First-principles data

* c-boron monoarsenide, Ni_i center: DD-RSH-CAM (remark: a lower state may be missing; a further charge may be stable; this method missed its lab check) highest thermodynamically stable charge state 1 e, q_min (lowest stable charge state) 0.00 e
* quartz-type germanium(IV) oxide, Zn_i center: HSE06 (remark: a further charge may be stable; a lower state may be missing; this method missed its lab check) highest thermodynamically stable charge state 2 e, q_min (lowest stable charge state) 0.00 e
* polar orthorhombic zirconium(IV) oxide, Mg_Zr center: r2SCAN with HSE06 band edges (remark: a further charge may be stable) highest thermodynamically stable charge state 0.00 e, q_min (lowest stable charge state) -2 e
* Si_Se defect in a free-standing 2H-WSe2 monolayer: dielectric-dependent range-separated hybrid r2SCAN q_max (stable charge states) 0.00 e, q_min (stable charge states) -1 e
* tetragonal barium metatitanate in P4mm, #99, Mo_Ti center: HSE06 (remark: the perfect host is probably unstable at 0 K; a further charge may be stable) highest thermodynamically stable charge state 2 e, q_min (lowest stable charge state) -3 e
* diamond cubic elemental silicon in Fd-3m, #227, O_Si center: DD-RSH-CAM (remark: a further charge may be stable) highest thermodynamically stable charge state 0.00 e, q_min (lowest stable charge state) -1 e
* MgZn7Se8 in F-43m, La on Mg's site, an ordered alloy: HSE06 (remark: this method missed its lab check) highest thermodynamically stable charge state 1 e, q_min (lowest stable charge state) 0.00 e
* Si2ON2 in Cmc21, Ga on Si's site: r2SCAN with HSE06 band edges (remark: a further charge may be stable; this method missed its lab check) highest thermodynamically stable charge state 0.00 e, q_min (lowest stable charge state) -3 e
* zinc-blende ZnSe in F-43m, Li on Zn's site: HSE06 (remark: not checked against measurements) highest thermodynamically stable charge state 0.00 e, q_min (lowest stable charge state) -1 e
* diamond-cubic Ge in Fd-3m, interstitial H: HSE06 (remark: this method missed its lab check) highest thermodynamically stable charge state 1 e, q_min (lowest stable charge state) -1 e
* zinc-blende BP in F-43m, Ge on B's site: r2SCAN with HSE06 band edges (remark: a further charge may be stable; this method missed its lab check) highest thermodynamically stable charge state 1 e, q_min (lowest stable charge state) 0.00 e
* bixbyite yttrium sesquioxide, Pt_Y center, 24d site, 6-fold O coordination, mean distance 2.28 Å: HSE06 (remark: a charge may not be stable; the carriers may be the host's own) highest thermodynamically stable charge state 3 e